First-principles data

LaFe4Si3O12 (R-3) was studied in r2SCAN+U, where its maximum on-site magnetic moment equals 3.99 μ_B, its Js equals 0.43 T and its energy change from FM to the most stable non-FM ordering equals -4 meV per magnetic atom.
Within r2SCAN meta-GGA, rhombohedral CsGd(SO4)2 (R32) is found to have a maximum on-site magnetic moment of 6.87 μ_B, a Js of 0.40 T and an energy change from FM to the most stable non-FM ordering of 0.0 meV per magnetic atom.